Crystal; Space group; Theory; Shear modulus [GPa]; Young's modulus [GPa]
SrCa₃O₄; Cmmm, orthorhombic; DFT-r2SCAN; 74; 181
Hg₅TeSe₄; P3m1, trigonal; r2SCAN+rVV10; 12; 33
BaAu₂SiSe₄; C222₁, orthorhombic; r2SCAN+rVV10; 13; 35
Hf₄CuSi₄; C2/m, monoclinic; DFT-r2SCAN; 103; 255